DFT results

ZnBeTe₂ (zinc beryllium telluride) in P4̄m2; DFT-r2SCAN; V/N 25.5 A^3/atom
Pt-Pb compound PtPb₂ in I4/mcm; DFT-r2SCAN; crystal density 14.15 g/cm3; energy above the lowest-energy combination of other phases 61 meV atom⁻¹; cohesive energy 3.94 eV/atom; DOS at the Fermi level 0.48 per eV per atom